HBr/m-HfO₂(1̄11) at a coverage of 1.5 HBr per nm², starting from the clean surface, in-plane supercell area: 1.31 nm2; r2SCAN+rVV10; number of broken back bonds in the cell: 0.0
F-containing a-SiO₂ with 2.8 HF/nm² adsorbed (rearranged structure), in-plane supercell area: 1.45 nm2; r2SCAN+rVV10 (remark: a rebuilt layer, which a real surface needn't reach; one patch of a glass that a learned potential made); number of broken back bonds in the cell: 4